Computed values

Na2AuCoO4 (Pm) by DFT (PBEsol) => net magnetic moment 0.00 μB/atom
calcium pyrovanadate (P-1) by r2SCAN meta-GGA => volume 13.1 Å³/atom